formula	case	method	remark	result
(110) superlattice composed of the perovskites BaTiO₃ and BaSnO₃	2 and 2 cation planes in turn, stress-free, space group Pma2	r²SCAN+rVV10	not checked against measurements	largest O displacement magnitude u_max from ideal positions 0.08 Å
Ca-site-substituted CaTiO₃ in the perovskite structure (1 Pb per 8 f.u.)	stress-free, space group Pm	r²SCAN+rVV10	not checked against measurements	largest O displacement magnitude u_max from ideal positions 0.45 Å
anatase TiO2 with 1 Y for Ti and 1 V for Ti in 16 formula units	lowest arrangement found, stress-free, space group P1	r²SCAN+rVV10	not checked against measurements	largest O displacement magnitude u_max from ideal positions 0.63 Å
perovskite (CaTiO₃)_8 cell with 1 H inserted interstitially and Sc occupying 1 of the Ti positions	stress-free P1 structure, lowest-energy arrangement identified	r²SCAN+rVV10	not checked against measurements	largest O displacement magnitude u_max from ideal positions 0.70 Å; avg. bond distance for H 0.990 Å; shortest H–X bond (X = any bonded atom) 0.990 Å; H effective coordination number 1
perovskite (BaTiO₃)_8 cell with 1 Ba missing and W occupying 1 of the Ti positions	most stable of the configurations tested, unstressed R3m structure	r²SCAN+rVV10	not checked against measurements	largest O displacement magnitude u_max from ideal positions 0.10 Å
perovskite SrZrO3 with 2 Bi for Sr and 1 Sr vacancy in 8 formula units	lowest arrangement found, stress-free, space group Pm	r²SCAN+rVV10	not checked against measurements	largest O displacement magnitude u_max from ideal positions 0.58 Å